First-principles data

| formula | space group | system | theory | remark | result |
|---|---|---|---|---|---|
| SnGe12Si3 | Pm | neutral Si vacancy (site 3 of 3), 32-atom cell | DFT (r2SCAN) | - | average outward breathing displacement of the defect's nearest neighbours -0.549 angstrom; largest displacement magnitude among host-lattice atoms 2.081 angstrom |
| ordered Ba₀.₅Sr₀.₅HBr₂ | Pm | - | DFT (r2SCAN) | - | ΔH_f -1.94 eV/atom |
| Ni₆Pd (112̄0) surface | R3̄m | 6.3 Å film | DFT (PBEsol) | - | magnetization M 0.66 μB/atom |
| Zr3AlO | Cmcm | - | DFT (PBEsol) | - | elastic-constant Debye temperature T_D 446.2 K |
| NaLi2Sb | Fm-3m | neutral Li-on-Sb antisite, 32-atom cell | DFT (r2SCAN) | doubtful | net spin magnetisation per cell 2 μB; largest single-site spin moment (m_max) 0.320 μB |
| In₄La₃Mg₂ (001) surface | C2/m | 17.2 Å film | r²SCAN+SOC | - | WF 3.28 eV |
| CoFe₅Mn₂ | I4/mmm | - | DFT (PBEsol) | - | DOS near E_F (about ±0.4 eV) 1.202 states/eV per atom; spin polarization near E_F 34.54 %; largest single-site spin moment (m_max) 2.130 μB |
| CuBaO₆I | P312 | - | TASK | - | largest single-site spin moment (m_max) 0.945 μB |
| ordered Cs₀.₇₅Rb₀.₂₅AuO | Imm2 | - | DFT (r2SCAN) | - | elastic-constant Debye temperature T_D 138.7 K |
| Cu₄MnS₅ | I4̄ | - | DFT (PBEsol) | - | elastic tensor component C13 84.68 GPa; elastic tensor component C33 117.5 GPa; elastic tensor component C44 31.69 GPa; largest single-site spin moment (m_max) 1.563 μB; Poisson's ratio (Voigt–Reuss–Hill average) 0.385; polycrystalline longitudinal sound velocity 5.231 km/s |
| RhTa (001) surface | P4/nmm | 6.0 Å film | DFT (r2SCAN) | - | average nearest-neighbor distance 2.550 angstrom; film thickness (nucleus to nucleus) 3.904 angstrom; smallest interatomic separation 2.550 angstrom |
| AlSc₂N | P6₃/mmc | Zn substituting for Al (Zn(Al)), 1 in 8 | DFT (PBEsol) | - | substitution energy E_sub 0.56 eV |
| RuMoTaTi | F4̄3m | Hf substituting for Ta (Hf(Ta)), 1 in 8 | DFT (r2SCAN) | - | DOS near E_F (about ±0.4 eV) 0.693 states/eV per atom |
| Rh4PdAl5 | P4/mmm | (110) surface, 8.3 Å film | hybrid DFT (HSE06) | - | DOS near E_F (about ±0.2 eV) 0.377 states/eV per atom |
| ordered ScHf₁.₅Zr₁.₅N₄ | Fmmm | - | PET-OMat-S (machine-learned potential) | - | polycrystalline shear wave velocity 4.151 km/s; elastic-constant Debye temperature T_D 601.9 K |
| beta-CrRbCl₃ (110) surface | C2/m | 12.0 Å film | DFT (PBEsol) | not the ground state | magnetization M 0.80 μB/atom |
| TiCoAl | Cmcm | - | DFT (r2SCAN) | - | unit cell dimension a 3.880 angstrom; cell parameter along the b axis 10.38 angstrom; length of lattice vector c 4.010 angstrom; density 5.502 g/cm^3; average nearest-neighbor distance 2.455 angstrom; smallest interatomic separation 2.440 angstrom |
| ordered Hf₀.₅Ti₀.₅Se₁.₇₅Te₀.₂₅ | Pm | ultrathin sheet, 1 layer | rVV10 | - | WF 5.29 eV |
| Ti₂CO | - | slab model of the (110) surface, about 8 Å thick, with V for the outermost Ti | PBEsol+DMFT | - | largest local d moment surviving at long times in the paramagnet 0.547 μB; maximum short-time (τ = 0) d-shell moment 1.918 μB; quasiparticle mass enhancement factor m*/m_b 1.504 |
| Au2Ga2Sn | P63/mmc | Al substituting for Ga, 1 in 12 | DFT (r2SCAN) | - | substitution energy E_sub -0.34 eV |
| InAu₅ | P2/m | - | DFT (PBEsol) | - | calculated energy band gap 0.00 eV |
| Rh₂BaSb (101̄0) surface | R3̄m | 3.9 Å film | DFT (r2SCAN) | - | calculated energy band gap 0.00 eV |
| chalcopyrite magnesium germanium arsenide | - | Pd substituting for Ge (Pd(Ge)), 1 in 8 | DFT (PBEsol) | doubtful | calculated max. energy gap near E_F 0.229 eV |
| CaSb₂O₄ | C2/m | neutral Li interstitial (Liᵢ), 28-atom cell, from the pure elements | SevenNet-l3i5+D3(BJ) (machine-learned potential) | - | E_form -1.13 eV |